Na3GaAs2 (Ibam, no. 72) was studied in r²SCAN, where its formation energy per atom equals -0.57 eV/atom.
SrRhAsF (P4/nmm, no. 129) was studied in r²SCAN, where its G equals 35 GPa and its Young's modulus E equals 92 GPa.
Mn3AlN (Pm-3m, no. 221) was studied in r²SCAN+rVV10, where its mass density equals 5.67 g/cm3, its energy above the convex hull of competing phases equals 224 meV per atom, its cohesive energy (E_coh) equals 4.23 eV/atom and its D(EF) equals 0.23 per eV per atom.
Sc2HfN (P3m1, no. 156) was studied in r²SCAN, where its cell volume per atom equals 17.4 Å^3/atom.
Within r²SCANh, NiGa2O4 (P4122) is found to have a formation energy per atom of -1.98 eV/atom.
Within HSE06, Na6O2Te (Pbam, no. 55) is found to have a computed band gap Eg of 2.06 eV.
Within r²SCAN, CaLa2Al2TiO9 (P3c1) is found to have a cell volume per atom of 11.1 Å^3/atom.
Within r²SCAN, Ca2AuAs2 (P-6m2, no. 187) is found to have a G of 14 GPa and a Young's modulus E of 40 GPa.
CuBe2GaSe4 (I-4, no. 82) was studied in r²SCAN, where its G equals 43 GPa and its Young's modulus E equals 109 GPa.
YB2C(021) surface (Pbam, no. 55) was studied in r²SCAN, where its work function Φ equals 2.99 eV.
Within r²SCANh, La9Ta2PoO21 (C2/m, no. 12) is found to have a computed band gap Eg of 1.89 eV.
NaReN2 (P6_3/mmc, no. 194) was studied in HSE06, where its computed minimum direct energy gap equals 2.62 eV and its computed band gap with SOC equals 0.66 eV.
Within r²SCAN, Y2AgGa (Fm-3m) is found to have a G of 36 GPa and a Young's modulus E of 93 GPa.
Ni3BeAlSi (P3m1) was studied in r²SCAN, where its G equals 72 GPa and its Young's modulus E equals 192 GPa.
Within HSE06, Cs3RbTlAl3S8 (C2, no. 5) is found to have a computed minimum direct energy gap of 3.11 eV and a computed band gap with SOC of 3.13 eV.
Within r²SCAN, Hf5RhGa2 (I4/mcm) is found to have a cell volume per atom of 19.4 Å^3/atom.
Ag7Hg(AsO4)(SO4)Te2 (P2_1, no. 4) was studied in G0W0 with spin-orbit coupling, where its computed band gap Eg equals 1.09 eV.
NiTi7O16 (P-4m2, no. 115) was studied in r²SCAN, where its mass density equals 4.00 g/cm3, its cohesive energy (E_coh) equals 6.43 eV/atom and its D(EF) equals 0.014 per eV per atom.
CaSi2Se5(010) surface (Cmce, no. 64) was studied in r²SCAN, where its surface formation energy equals 0.17 J/m^2.
HfMnGe (Pnma, no. 62) was studied in r²SCAN, where its mass density equals 10.28 g/cm3, its energy above the convex hull of competing phases equals 9 meV per atom, its cohesive energy (E_coh) equals 5.11 eV/atom and its D(EF) equals 0.26 per eV per atom.
BiZnCl4 (P4/nnc, no. 126) was studied in HSE06, where its computed minimum direct energy gap equals 3.77 eV and its computed band gap with SOC equals 2.75 eV.
Within PBEsol, yttrium scandium gallium garnet (Y3Sc2Ga3O12) is found to have a cell volume per atom of 12.0 Å^3/atom.
Zn2Be3O5 (Cmc2_1, no. 36) was studied in HSE06, where its computed band gap Eg equals 5.40 eV. Experiment gives Be0.6Zn0.4O (alloy, wurtzite, P63mc) a band gap of 5.01 eV.
Mn4H17P9O23 (P1, no. 1) was studied in r²SCAN+U+rVV10, where its K0 equals 15 GPa.
Within r²SCAN, rhombohedral lanthanum cobaltate (nonmagnetic calculation) is found to have a mass density of 7.41 g/cm3. Experiment gives LaCoO3 (R-3c) a density of 7280 kg/m³ (298 K, theoretical density from lattice constants).
Ca3Ge2 (R-3, no. 148) was studied in r²SCAN, where its K0 equals 37 GPa.
Within HSE06, RbYThTiO6 (P4/nmm) is found to have a computed band gap Eg of 3.25 eV.
Within r²SCAN+rVV10, ScIn2W2N4 (R-3m) is found to have a mass density of 9.94 g/cm3, an energy above the convex hull of competing phases of 7 meV per atom, a cohesive energy (E_coh) of 5.89 eV/atom and a D(EF) of 0.31 per eV per atom.
Within r²SCAN, a neutral Ca-site vacancy in Ca4Rh7As6 (Im-3m, no. 229) is found to have a net magnetic moment of the vacancy supercell relative to the pristine supercell of 0.00 μB.
CaCo7Al16O32 (P-43m, no. 215) was studied in r²SCAN+U (remark: the magnetic order is undecided), where its largest site-resolved magnetic moment equals 2.50 μB, its saturation magnetization equals 0.06 T and its energy by which FM order is favored over the best competing order equals -9 meV per magnetic atom.
Mn3Pd (Pm-3n, no. 223) was studied in r²SCAN, where its largest site-resolved magnetic moment equals 3.74 μB, its saturation magnetization equals 0.00 T, its magnitude of the spin polarisation P at the Fermi energy equals 0.00 % and its energy by which FM order is favored over the best competing order equals -308 meV per magnetic atom.
Within r²SCAN, Ga3BAs4(100) surface (Pmn2_1, no. 31) is found to have a surface formation energy of 0.66 J/m^2.